Simulation summary

| crystal | space group | system | theory | remark | result | measured |
|---|---|---|---|---|---|---|
| TiIr | - | (010) thin film, about 8 Å thick ({110} on the underlying tetragonal axes), with Co for the outermost Ir | MS-PBEl | - | work function 4.03 eV | - |
| RuIr8 | - | (110) thin film, about 12 Å thick ({100} on the underlying cubic axes) | DFT (PBEsol) | - | density of states within about 0.2 eV of the Fermi level 0.980 states/eV per atom | - |
| Ti4N3 | No. 139 | (100) surface plane, 4.2 Å film | HSE06 hybrid DFT | doubtful: it includes the strain energy of another functional's geometry | surface energy 1.63 J/m2 | - |
| Hg2Be3Se3Te2 | Cm | - | rSCAN | - | median energy of the optical transitions 4.788 eV | - |
| Mg6PtGa2 | P-62m | Cu substituting for Pt, 16.7% Cu | r2SCAN+rVV10 | - | density of states within about 0.4 eV of the Fermi level 0.325 states/eV per atom | - |
| V4O9Br | P1 | far pair | HSE06 hybrid DFT | - | theoretical widest gap near the Fermi level 1.388 eV; theoretical gap between filled and empty levels 0.673 eV; net spin moment of the cell 2 μB; largest spin moment on one atom 0.616 μB | - |
| LaIr2Al2 | - | (100) thin film, about 8 Å thick (on the ordered crystal's own axes) | HSE06 hybrid DFT | - | density of states within about 0.2 eV of the Fermi level 0.444 states/eV per atom | - |
| 3C-SiC | No. 216 | substitutional Cl on the C site, 1 in 27 | HSE06 hybrid DFT | - | theoretical widest gap near the Fermi level 1.837 eV; theoretical gap between filled and empty levels 0.000 eV | undoped SiC (3C, zincblende, F-43m): band gap = 2.4 eV (298 K) |
| InGaSbBi | No. 24 | - | r2SCAN meta-GGA | - | mean distance from Ga to its 4 nearest neighbours 2.732 Å | - |
| ZrIr7 | No. 225 | neutral Ir monovacancy (next to 10 Ir and 2 Zr), 32-atom cell, Ir-rich | r2SCAN meta-GGA | doubtful | formation energy 2.08 eV | - |
| PtB | No. 139 | (100) surface plane, 5.7 Å film | DFT-LDA | doubtful | density of states within about 0.2 eV of the Fermi level 0.247 states/eV per atom | - |
| Ti3Co2IrRh3Al3 | Imm2 | - | DFT (PBEsol) | - | bulk modulus 215 GPa | - |